Simulation summary

| compound | method | remark | activation energy for adatom hopping along the easiest direction [eV] |
|---|---|---|---|
| a single Ta adatom on monolayer WSe2 under 1.5% of biaxial tension | r²SCAN+rVV10 | this method missed its lab check on barriers; the adatom is metastable, as it's lower once it enters or rearranges the surface; it may sink or react before it hops | 0.660 |
| individual aluminum atom adsorbed on TiN(111) with a full fluorine adlayer continuing the nitrogen sublattice | rev-vdW-DF2 | the same calculation in r2SCAN+rVV10 missed its lab check on barriers; the adatom is metastable, as it's lower once it enters or rearranges the surface; an idealized termination | 0.053 |